Calculated properties

formula  functional  remark  Sn coordination number distribution, CN = 4 [%]  Sn coordination number distribution, CN = 5 [%]  Sn coordination number distribution, CN = 6 [%]
amorphous quaternary In-Sn-Zn-O oxide, In:Sn:Zn = 4:1:1 by atom count  r2SCAN  a learned potential made the glass; not checked against measurements  3  13  83